Compound & Space group & Method & Mean first-shell distance at the Pb site [Å] \\
\hline
Ba$_4$Pb$_2$BiAsSb$_2$ & Pm & r2SCAN & 3.398 \\